Calculated properties

When C_O–F_O in c-In₂O₃ (charge 0, spin 1/2, about C1 symmetry, nucleus: In with 5 O at 2.15 to 2.33 Å and 1 C at 2.21 Å, 2.21 Å from the atom with the most spin) is calculated with PBEsol on HSE06 geometries (remark: this charge is never the stable one), the ¹¹⁵In nuclear quadrupole coupling constant is -144 MHz and the net spin within the atom's Voronoi cell is 0.015 electrons.